We ran HSE06 on indium(II) sulfide (InS) in Pnnm (carriers: holes, level: amset-hse06, length: 16, thickness: 5, oxide: 1, gates: 2, supply: 0.7, off: -8) and found that its pFET subthreshold swing is 70 mV per decade, its drain-induced barrier lowering (DIBL) of the p-channel transistor is 55 mV/V, its hole mobility μh in the channel direction is 54.6 cm2/V·s and its channel hole scattering rate Γ_POP due to polar optical phonons is 94.9 per ps.